compound, system, functional, remark, Arrhenius activation energy of the reaction from the adsorbed state (250 °C) [eV], log10 of the rate constant of the reaction from the adsorbed state in s⁻¹ (250 °C), log10 of the reverse rate constant in s⁻¹ (250 °C), Arrhenius activation energy of desorption of the gaseous product (250 °C) [eV], log10 of the rate constant of desorption of the gaseous product in s⁻¹ (250 °C), log10 of the reaction probability per collision (250 °C)
a-SiO2 (4.1 OH/nm²), "reaction O-H* + Hf(NO3)4 → O-Hf(NO3)3* + HNO3 at a full inhibitor layer of (dimethylamino)trimethylsilane (bound by SiMe3(NMe2) + H* → SiC3H9* + C2H7N; 2.8 per nm²), less one molecule per cell,, surface cell area 1.45 nm², p = 10 Pa", transition-state theory on optB88-vdW//r2SCAN+rVV10, not checked against measurements; one patch of a glass that a learned potential made; the slab has a lower form; with estimated vibrations, 0.31, 10.1, 12.4, 0.79, 10.4, -1.3